crystal & case & theory & remark & result \\
\hline
α-PbO2-type TiO2 with 2 La for Ti and 1 W for Ti in 8 formula units & lowest arrangement found, stress-free, space group C2 & r²SCAN+rVV10 & not checked against measurements; the α-PbO2-type cell is partly reconstructed; the α-PbO2-type cell's phonons weren't tested & average distance from Ti to its bonded neighbors 1.930 Å; ECN of Ti 5.1; average distance from W to its bonded neighbors 1.906 Å; ECN of W 5.7; average distance from La to its bonded neighbors 2.462 Å; ECN of La 7.6 \\
brookite TiO2 with 3 Te for Ti in 8 formula units & one quasi-random cell, stress-free, space group P1 & r²SCAN+rVV10 & not checked against measurements; the brookite cell's phonons weren't tested & average distance from Ti to its bonded neighbors 1.942 Å; ECN of Ti 5.6; average distance from Te to its bonded neighbors 1.939 Å; ECN of Te 3.5 \\
a (110) superlattice of rutile TiO2 and HfO2 & 1 and 3 cation planes in turn, stress-free, space group Pm & r²SCAN+rVV10 & not checked against measurements & average distance from Ti to its bonded neighbors 1.930 Å; minimum bond length around Ti 1.793 Å; ECN of Ti 4.6; maximum atomic displacement of Ti relative to its ideal position 0.28 Å; average distance from Hf to its bonded neighbors 2.075 Å; minimum bond length around Hf 2.066 Å \\
Nd-substituted anatase TiO2 with 2 Nd on the Ti sublattice and 1 vacancy on the O sublattice per 12 f.u. & most favorable arrangement found, P1 symmetry, no external stress & r²SCAN+rVV10 & not checked against measurements; the anatase cell is partly reconstructed & average distance from Ti to its bonded neighbors 1.909 Å; minimum bond length around Ti 1.728 Å; ECN of Ti 5.1; maximum atomic displacement of Ti relative to its ideal position 0.93 Å; average distance from Nd to its bonded neighbors 2.394 Å; minimum bond length around Nd 2.243 Å \\
rutile TiO2/GeO2 (001) superlattice & 1 and 3 cation planes in turn, stress-free, space group Cmmm & r²SCAN+rVV10 & not checked against measurements & average distance from Ti to its bonded neighbors 1.940 Å; minimum bond length around Ti 1.933 Å; ECN of Ti 6; maximum atomic displacement of Ti relative to its ideal position 0.00 Å; average distance from Ge to its bonded neighbors 1.894 Å; minimum bond length around Ge 1.881 Å \\
rutile TiO2/ZrO2 (001) superlattice & 2 + 1 cation planes per period, cell relaxed to zero stress, C2/c & r²SCAN+rVV10 & not checked against measurements; the rutile cell can't hold a distortion that may lower it; its symmetry isn't settled & average distance from Ti to its bonded neighbors 1.962 Å; minimum bond length around Ti 1.919 Å; ECN of Ti 5.9; maximum atomic displacement of Ti relative to its ideal position 0.07 Å; average distance from Zr to its bonded neighbors 2.086 Å; minimum bond length around Zr 2.074 Å \\
rutile TiO2/SiO2 (001) superlattice & 3 and 3 cation planes in turn, stress-free, space group Amm2 & r²SCAN+rVV10 & not checked against measurements & average distance from Ti to its bonded neighbors 1.925 Å; minimum bond length around Ti 1.855 Å; ECN of Ti 5.7; maximum atomic displacement of Ti relative to its ideal position 0.24 Å; average distance from Si to its bonded neighbors 1.795 Å; minimum bond length around Si 1.762 Å \\
cell of 8 TiO2 units in the α-PbO2 structure with 1 Ti exchanged for W and 2 O for N & most favorable arrangement found, C2 symmetry, no external stress & r²SCAN+rVV10 & not checked against measurements; the α-PbO2-type cell's phonons weren't tested & average distance from Ti to its bonded neighbors 1.950 Å; ECN of Ti 5.5; average distance from W to its bonded neighbors 1.911 Å; ECN of W 5 \\
Ti-site co-substituted α-PbO2-type TiO2 (2 Ga + 1 W, 8-f.u. cell) & most favorable arrangement found, P1 symmetry, no external stress & r²SCAN+rVV10 & not checked against measurements; the α-PbO2-type cell's phonons weren't tested & average distance from Ti to its bonded neighbors 1.933 Å; ECN of Ti 5.3; average distance from Ga to its bonded neighbors 1.972 Å; ECN of Ga 5.8; average distance from W to its bonded neighbors 1.897 Å; ECN of W 5.6 \\
TiO2 (anatase, 16 f.u.) with Ca on 1 of the Ti sites and F on 2 of the O sites & most stable configuration found, cell and ions fully relaxed, P-4m2 symmetry & r²SCAN+rVV10 & not checked against measurements & average distance from Ti to its bonded neighbors 1.935 Å; minimum bond length around Ti 1.830 Å; ECN of Ti 5.8; maximum atomic displacement of Ti relative to its ideal position 0.16 Å; average distance from Ca to its bonded neighbors 2.290 Å; minimum bond length around Ca 2.284 Å \\
rutile-structured TiO2 with Ti-site co-substitution of 1 Al and 1 Ta per 8-f.u. supercell & (001) epilayer, -2% biaxial strain, most stable atomic arrangement identified, sp. gr. Cm & r²SCAN+rVV10 & not checked against measurements & average distance from Ti to its bonded neighbors 1.939 Å; minimum bond length around Ti 1.858 Å; ECN of Ti 5.9; maximum atomic displacement of Ti relative to its ideal position 0.14 Å; average distance from Al to its bonded neighbors 1.902 Å; minimum bond length around Al 1.885 Å \\
α-PbO2-type TiO2 with 2 P for Ti and 2 N for O in 8 formula units & lowest arrangement found, stress-free, space group P21 & r²SCAN+rVV10 & not checked against measurements; the α-PbO2-type cell is probably only metastable; the α-PbO2-type cell's phonons weren't tested & average distance from Ti to its bonded neighbors 1.916 Å; ECN of Ti 4.8; average distance from P to its bonded neighbors 1.566 Å; ECN of P 4 \\
rutile-structured TiO2 & (001)-oriented film under -0.5% biaxial strain, space group P42/mnm & r²SCAN+rVV10 & not checked against measurements & average distance from Ti to its bonded neighbors 1.951 Å; minimum bond length around Ti 1.946 Å; ECN of Ti 6; maximum atomic displacement of Ti relative to its ideal position 0.00 Å; maximum atomic displacement of O relative to its ideal position 0.01 Å \\
TiO2 (anatase, 16 f.u.) with Al on 1 of the Ti sites and F on 1 of the O sites & lowest-energy ordering sampled, stress-free Pm structure & r²SCAN+rVV10 & not checked against measurements & average distance from Ti to its bonded neighbors 1.941 Å; ECN of Ti 5.9; average distance from Al to its bonded neighbors 1.887 Å; ECN of Al 6 \\
anatase TiO2 with 1 Ba for Ti and 2 interstitial H in 16 formula units & lowest arrangement found, stress-free, space group C2 & r²SCAN+rVV10 & not checked against measurements & average distance from Ti to its bonded neighbors 1.940 Å; ECN of Ti 5.7; average distance from Ba to its bonded neighbors 2.518 Å; ECN of Ba 6; average distance from H to its bonded neighbors 0.971 Å; ECN of H 1 \\
cell of 8 TiO2 units in the α-PbO2 structure with 2 Ti exchanged for In and 2 O for Cl & most stable configuration found, cell and ions fully relaxed, P-1 symmetry & r²SCAN+rVV10 & not checked against measurements; the α-PbO2-type cell is partly reconstructed; the α-PbO2-type cell's phonons weren't tested & average distance from Ti to its bonded neighbors 1.898 Å; ECN of Ti 4.6; average distance from In to its bonded neighbors 2.156 Å; ECN of In 4.7 \\